Simulation summary

[HSE06 hybrid DFT] trigonal CoPtNi2Si5 (P3m1): N(E) within ~0.4 eV of E_F = 0.276 states/eV per atom
[HSE12] rhombohedral ordered Cd0.8Hg0.2S0.4Se0.6 (11-20) (R3m), 8.5 Å thick: theoretical direct band gap = 2.386 eV